DFT results

According to r2SCAN+rVV10//rev-vdW-DF2, adsorbed CH3O on the Co/Si-terminated (110) surface of CoSi2 (1.21 nm² cell) (remark: not checked against measurements; the surface itself rearranges) has an E_f/adsorbate (mean) at 10.7 per nm², gas references CH4, H2O and H2 of 0.61 eV.
According to r2SCAN+rVV10//rev-vdW-DF2, an adlayer of MoCp on Si-terminated Mo5Si3(110) (1.68 nm² cell) (remark: not checked against measurements; may be too high, as it was run without spin) has an E_f per adsorbate at 0.6 nm⁻² (average, referenced to Mo(s), CH4(g) and H2(g)) of 4.75 eV, an E_f per adsorbate at 1.2 nm⁻² (average, referenced to Mo(s), CH4(g) and H2(g)) of 4.74 eV, an E_f per adsorbate at 1.8 nm⁻² (average, referenced to Mo(s), CH4(g) and H2(g)) of 4.81 eV, an E_f per adsorbate at 2.4 nm⁻² (average, referenced to Mo(s), CH4(g) and H2(g)) of 4.83 eV, an E_f per adsorbate at 3.0 nm⁻² (average, referenced to Mo(s), CH4(g) and H2(g)) of 4.96 eV and an E_f per adsorbate at 3.6 nm⁻² (average, referenced to Mo(s), CH4(g) and H2(g)) of 5.30 eV.
At the optB88-vdW//rev-vdW-DF2 level, atomic Si adlayer on Rh(100) (1.16 nm² cell) (remark: at best metastable in rev-vdW-DF2) shows an E_f per adsorbate at 16.3 nm⁻² (average, referenced to SiH4(g) and H2(g)) of -0.98 eV.
At the RPBE//rev-vdW-DF2 level, adsorbed CH3O on the (100) surface of iridium (1.19 nm² cell) shows an E_f/adsorbate (mean) at 0.8 per nm², gas references CH4, H2O and H2 of 1.40 eV, an E_f/adsorbate (mean) at 2.5 per nm², gas references CH4, H2O and H2 of 1.43 eV, an E_f/adsorbate (mean) at 4.2 per nm², gas references CH4, H2O and H2 of 1.50 eV, an E_f/adsorbate (mean) at 5.0 per nm², gas references CH4, H2O and H2 of 1.53 eV, an E_f/adsorbate (mean) at 6.7 per nm², gas references CH4, H2O and H2 of 1.61 eV and an E_f/adsorbate (mean) at 7.6 per nm², gas references CH4, H2O and H2 of 1.77 eV.
According to rev-vdW-DF2, an adlayer of CH3C on Al/Ru-terminated RuAl(110) (1.01 nm² cell) (remark: not checked against measurements; a forced packing, past saturation) has an E_f per adsorbate at 11.8 nm⁻² (average, referenced to CH4(g) and H2(g)) of 2.41 eV.
At the r2SCAN+rVV10//rev-vdW-DF2 level, an adlayer of atomic Cl on Al/Cu-terminated η2-CuAl(001) (axes b < c < a) (1.23 nm² cell) (remark: not checked against measurements) shows a mean formation energy per adsorbate at 0.8 per nm², against Cl2(g) of -2.80 eV, a mean formation energy per adsorbate at 4.1 per nm², against Cl2(g) of -2.64 eV and a mean formation energy per adsorbate at 5.7 per nm², against Cl2(g) of -2.51 eV.
At the rev-vdW-DF2 level, O/D0_23-ZrAl3(110) (Al-terminated), with O as atoms (1.47 nm² cell) (remark: not checked against measurements) shows a mean formation energy per adsorbate at 0.7 per nm², against O2(g) of -4.30 eV.
At the RPBE//rev-vdW-DF2 level, layer of Ni adatoms on the Al-terminated (10-11) surface of Ni2Al3 (1.21 nm² cell) (remark: not checked against measurements) shows a mean energy of formation per adsorbate from Ni(s) at 20.7 per nm² of -0.09 eV.
At the r2SCAN+rVV10//rev-vdW-DF2 level, acetylacetonate adsorbates on platinum (111) (1.29 nm² cell, acac: acetylacetonate) (remark: not checked against measurements; at best metastable in rev-vdW-DF2; a forced packing, past saturation) shows an E_f/adsorbate (mean) at 7.0 per nm², gas references CH4, H2O and H2 of 6.80 eV.